DFT results

r²SCAN+SOC run on monoclinic Sn₂Si₃ [Cm, monoclinic], antimony at the tin position (site 1 of 4), substitution level 1/12 finished: electronic density of states near the Fermi level (within about 0.4 eV) = 0.188 states/eV per atom
HISS run on Mg7Au [Fm-3m] (remark: doubtful) finished: electronic density of states near the Fermi level (within about 0.4 eV) = 0.427 states/eV per atom
HSE03 run on HfTiN2 [R3m], neutral Hf-on-Ti antisite, 28-atom cell finished: electronic density of states near the Fermi level (within about 0.4 eV) = 0.298 states/eV per atom
r2SCAN run on trigonal TiHf₄NbC₆ [P3m1, trigonal] finished: electronic density of states near the Fermi level (within about 0.4 eV) = 0.188 states/eV per atom
r2SCAN run on tetragonal Hf₂MnNi₉ [P4/mmm, tetragonal] finished: electronic density of states near the Fermi level (within about 0.4 eV) = 0.472 states/eV per atom, electron spin polarization in an energy window around EF = -27.11 %, maximum local spin moment = 3.813 μB
optB88-vdW run on hexagonal Y₃Rh₂AgIn₃ [P6̄2m, hexagonal], lead at the indium position, with 11.1% lead finished: electronic density of states near the Fermi level (within about 0.4 eV) = 0.617 states/eV per atom
PBEsol run on tetragonal CaYRh₄Ge₄ [P4/mmm, tetragonal], scandium at the yttrium position, substitution level 1/4 finished: electronic density of states near the Fermi level (within about 0.4 eV) = 0.429 states/eV per atom
PBEsol run on orthorhombic Mn₂PtNi₉ [Cmmm, orthorhombic] finished: electronic density of states near the Fermi level (within about 0.4 eV) = 1.357 states/eV per atom, electron spin polarization in an energy window around EF = -12.70 %, maximum local spin moment = 3.148 μB
PBEsol run on MgY2Pt3Ge4 [P-4m2] finished: electronic density of states near the Fermi level (within about 0.4 eV) = 0.346 states/eV per atom
r2SCAN run on YZnSn [P63/mmc], Bi substituting for Sn, 1 in 12 finished: electronic density of states near the Fermi level (within about 0.4 eV) = 0.221 states/eV per atom
HSE06 run on monoclinic La₃Y₂ScTe₆ [C2/m, monoclinic], neutral antisite scandium on the yttrium sublattice, 36-atom host supercell finished: electronic density of states near the Fermi level (within about 0.4 eV) = 0.550 states/eV per atom
r2SCAN run on trigonal Pt₅S₅Se₃Te₂ [P3m1, trigonal], neutral hydrogen interstitial defect, 45-atom host supercell finished: electronic density of states near the Fermi level (within about 0.4 eV) = 0.202 states/eV per atom
PBEsol run on NbNi2Al [P63/mmc], neutral Ni-on-Nb antisite, 32-atom cell finished: electronic density of states near the Fermi level (within about 0.4 eV) = 0.647 states/eV per atom
r2SCAN run on ScFeIn5 [Pmmm], Ru substituting for Fe, 1 in 4 finished: electronic density of states near the Fermi level (within about 0.4 eV) = 0.416 states/eV per atom, electron spin polarization in an energy window around EF = -6.56 %, total spin moment per cell = 1.25 μB, maximum local spin moment = 2.590 μB
optB88-vdW run on tetragonal TaW₄Ge₂Si₈ [I4/mmm, tetragonal], aluminum at the silicon position (site 2 of 4), with 12.5% aluminum finished: electronic density of states near the Fermi level (within about 0.4 eV) = 0.245 states/eV per atom
PBEsol run on orthorhombic Ti₃VO₈ [Immm, orthorhombic], neutral oxygen self-interstitial, 36-atom host supercell finished: electronic density of states near the Fermi level (within about 0.4 eV) = 0.236 states/eV per atom, electron spin polarization in an energy window around EF = 22.94 %, total spin moment per cell = 0.995 μB, maximum local spin moment = 0.599 μB
HSE06 run on cubic Ta₃Sn [Pm3̄n, cubic], beryllium at the tin position, with 25% beryllium (remark: doubtful: the average over energy may be far from the value at the Fermi level itself, and can even change the other way) finished: electronic density of states near the Fermi level (within about 0.4 eV) = 0.767 states/eV per atom
PBEsol run on orthorhombic ScZnSn [Pnma, orthorhombic] finished: electronic density of states near the Fermi level (within about 0.4 eV) = 0.525 states/eV per atom, Voigt–Reuss–Hill shear modulus = 35.72 GPa, Young's modulus E in the Hill approximation = 93.08 GPa, Poisson's ratio (Hill) = 0.303, speed of sound (longitudinal, polycrystalline) = 4.418 km/s, shear sound speed (polycrystalline) = 2.349 km/s
r2SCAN run on AmOBr (americium oxybromide), yttrium at the americium position in a sheet, with 25% yttrium (remark: doubtful) finished: electronic density of states near the Fermi level (within about 0.4 eV) = 0.627 states/eV per atom, electron spin polarization in an energy window around EF = 100 %
OFR2 run on Mg3Pt2PdGa3 [P31m], neutral Pt vacancy, 27-atom cell finished: electronic density of states near the Fermi level (within about 0.4 eV) = 0.338 states/eV per atom
r2SCAN run on monoclinic WSnS₄ [Cm, monoclinic], iron at the tungsten position, substitution level 1/6 finished: electronic density of states near the Fermi level (within about 0.4 eV) = 0.284 states/eV per atom, electron spin polarization in an energy window around EF = 0.58 %, total spin moment per cell = 0.417 μB, maximum local spin moment = 1.907 μB
HSE12 run on Pt2In3 [P-3m1] finished: electronic density of states near the Fermi level (within about 0.4 eV) = 0.179 states/eV per atom
rVV10 run on triclinic Sn₂Ge₂SSe₇ [P1, triclinic], chlorine at the selenium position (site 6 of 7), substitution level 1/14 finished: electronic density of states near the Fermi level (within about 0.4 eV) = 0.295 states/eV per atom
PBEsol run on orthorhombic SrCaPd₂Ag₂ [Imm2, orthorhombic] finished: electronic density of states near the Fermi level (within about 0.4 eV) = 0.333 states/eV per atom, Voigt–Reuss–Hill shear modulus = 33.30 GPa, Young's modulus E in the Hill approximation = 87.97 GPa, excess enthalpy over a mechanical mixture of Imma CaPdAg and Imma SrPdAg = 3.628 meV atom⁻¹, Poisson's ratio (Hill) = 0.321, speed of sound (longitudinal, polycrystalline) = 4.078 km/s
PBEsol run on Mo2P3 [P-6m2] finished: electronic density of states near the Fermi level (within about 0.4 eV) = 0.222 states/eV per atom
r²SCAN+rVV10 run on tetragonal La₂PdPtGa₄Al₈ [I4/mmm, tetragonal] finished: electronic density of states near the Fermi level (within about 0.4 eV) = 0.206 states/eV per atom
HSE06 run on Au2Ag5Al [Pbam], neutral Au vacancy, 32-atom cell finished: electronic density of states near the Fermi level (within about 0.4 eV) = 0.242 states/eV per atom
HSE06 run on C54 TiSi2 [Fddd], K substituting for Ti, 12.5% K finished: electronic density of states near the Fermi level (within about 0.4 eV) = 0.311 states/eV per atom
WC run on CaFeCoC2 [I-4m2] finished: electronic density of states near the Fermi level (within about 0.4 eV) = 0.416 states/eV per atom
r2SCAN run on Ta2Pd9Zn [P4/mmm], neutral Ta vacancy, 24-atom cell finished: electronic density of states near the Fermi level (within about 0.4 eV) = 0.613 states/eV per atom
PBEsol run on MoPd6Al [P4/mmm], Sn substituting for Al, 1 in 4 finished: electronic density of states near the Fermi level (within about 0.4 eV) = 0.705 states/eV per atom, electron spin polarization in an energy window around EF = 12.69 %, maximum local spin moment = 0.454 μB
rVV10 run on Ti₂CF₂ MXene, neutral fluorine self-interstitial, 35-atom host supercell finished: electronic density of states near the Fermi level (within about 0.4 eV) = 0.342 states/eV per atom